Simulation summary

Task: estimate the r2SCAN result for K$_3$SbO in P1.
Answer: calculated energy band gap 1.3 eV

Task: estimate the r2SCAN result for Hf2ZrO6 in P-31m.
Answer: shear modulus of elasticity 107 GPa and Young's modulus 275 GPa